{"formula": "rhombohedral Ni₂CuAl₅", "sg": "R3m, #160", "case": "neutral vacant Ni site (VNi) (12-fold site), 32 atoms per supercell, pure elements as reference", "xc": "BEEF-vdW", "remark": "doubtful: it includes the strain energy of another functional's geometry", "defect formation energy [eV]": 1.23}
{"formula": "SrCoSeO6", "sg": "P312", "case": "neutral Co interstitial, 27-atom cell, from the pure elements", "xc": "PBEsol", "defect formation energy [eV]": -2.16}